Computed values

At the RPBE level, substitutional Al on Ti sites at the (101) twin boundary of C54-TiSi2 (solute coverage of one atom per 0.80 nm², a < b < c setting) (remark: not checked against measurements) shows an effect of solute on work of separation, per solute atom, Rice-Wang (positive = cohesion-enhancing, negative = embrittling), ground-state solute site on either fracture surface of -1.42 eV.
At the PBEsol level, Ar at the Σ17 (410)[001] symmetric tilt grain boundary in fcc Cu (one solute atom per 0.79 nm²) (remark: only its sign in r2SCAN was checked against measurements) shows a free-surface minus interface segregation energy per solute atom (Rice-Wang, negative = embrittling), with the solute at its as-cleaved surface site of -3.32 eV.
At the RPBE level, Sn_Al at the Al-terminated θ-CuAl2(001)/TiN(001) coincidence interface (areal solute density 1/0.72 nm⁻², commensurate 1:4 surface cells, θ = 0°, ε(TiN) = 0.3%, 0.3%) (remark: the same calculation in r2SCAN missed its lab check; an idealized interface, with no sites tried inside the TiN) shows a Rice-Wang change in work of separation per solute atom, solute on the CuAl2 fracture surface (negative if embrittling) of -0.97 eV.
At the RPBE level, Mo substituting for Al at the coincidence interface of NiAl(110) with bcc Ta(110) (one solute atom per 0.70 nm², matched at 2:3 surface cells, rotated by 0°, Ta strained by 0.1% and 0.1%) (remark: the same calculation in r2SCAN missed its lab check; an idealized interface, with no sites tried inside the Ta; the conductor would break within itself first) shows a Rice-Wang change in work of separation per solute atom, solute on the NiAl fracture surface (negative if embrittling) of 0.31 eV.
According to PBEsol, Ti solute at the Σ13 (510)/[001] symmetrical tilt grain boundary of fcc Al (solute coverage of one atom per 1.22 nm²) (remark: only its sign in r2SCAN was checked against measurements; may depend on the cell's size) has a free-surface minus interface segregation energy per solute atom (Rice-Wang, negative = embrittling), with the solute at its as-cleaved surface site of 1.22 eV.
According to PBEsol, substitutional Ti on Ni sites at the Σ11 (113)[1-10] symmetric tilt grain boundary of fluorite-type NiSi2 (solute coverage of one atom per 0.72 nm²) (remark: not checked against measurements; the cut leaves faces that lie above the crystal's plain ones) has a free-surface minus interface segregation energy per solute atom (Rice-Wang, negative = embrittling), with the solute at its as-cleaved surface site of 0.15 eV.
At the PBEsol level, Sc at the coincidence interface of Mo(110) with Al-terminated α-Al2O3(0001) (one solute atom per 0.77 nm², matched at 11:4 surface cells, rotated by 7.1°, Al2O3 strained by 2.4% and -3.9%) (remark: the same calculation in r2SCAN missed its lab check; an idealized interface, with no sites tried inside the Al2O3; the cell's two interfaces act on each other across the thin layer) shows a Rice-Wang change in work of separation per solute atom, solute on the Mo fracture surface (negative if embrittling) of 0.81 eV.
According to RPBE+D4, atomic hydrogen at the coherent boundary between (111)-oriented Cu and two-layer h-BN (areal solute density 1/0.66 nm⁻², commensurate 1:1 surface cells, θ = 0°, ε(BN) = 0.7%, 0.7%) (remark: the same calculation in r2SCAN missed its lab check; an idealized interface, with no sites tried inside the BN) has a Rice-Wang change in work of separation per solute atom, solute on the Cu fracture surface (negative if embrittling) of -0.20 eV.